Calculated properties

According to a mean-field microkinetic model on rev-vdW-DF2 (worse than guessing on published processes), Ir growth on Ir(100) by thermal ALD with (EtCp)Ir(cod)–O₂–H₂ cycles (doses: 10 Pa for 2 s then 100 Pa for 10 s then 100 Pa for 10 s, with 5 s purges, cod: 1,5-cyclooctadiene) (remark: this model missed its lab check; the model has no sink for the precursor's carbon, so any that stays limits growth; self-limited growth) has a net Ir gain per ALD cycle at a substrate temperature of 200 °C of 0.16 atoms/nm² and a net Ir gain per ALD cycle at a substrate temperature of 300 °C of 1.4 atoms/nm².